DFT results

At the r2SCAN level, Cs3 F6 Li2 (I4/mmm) shows an electronic DOS at the Fermi energy of 0.40 per eV per atom.
According to r2SCAN, Al1 Cu3 (P4/mmm) has an electronic DOS at the Fermi energy of 0.28 per eV per atom.
According to r2SCAN, Eu2 O2 S1 (P3̄m1) has an electronic DOS at the Fermi energy of 0.55 per eV per atom.
According to r2SCAN+U, Mn3 O13 P3 (P2₁/m) has an electronic DOS at the Fermi energy of 0.097 per eV per atom.